Calculated properties

the reaction Al(N(CH3)2)(C2H5)2* → Al(N(CH3)2)(C2H5)* + C2H5* on Al-terminated D023-ZrAl3(110)
functional: rev-vdW-DF2
Al-C bond length in the transition state (breaking bond): 3.64 Å
ν_imag of the transition state (magnitude, slab frozen): 88 cm^-1
net QTAIM charge on the adsorbate in the transition state: -1.29 e
zero-point energy correction to the forward activation energy: -0.04 eV